Calculated properties

HSE06-D3//r2SCAN+rVV10 run on NH2 adsorbed on amorphous SiO2 with 2.1 OSiMe3 and 2.1 OH per nm², coverage 0.69 per nm², reacted: its N on 1 Si, CH3 came loose from the slab, and in the surface 1 Si-C bond opened (remark: not checked against measurements; one small patch, and a learned potential made the glass; the surface is metastable, as it has a lower form; other products may be lower) finished: reaction energy for chemisorption from the gas, with reaction at the surface (negative = exothermic) = -0.91 eV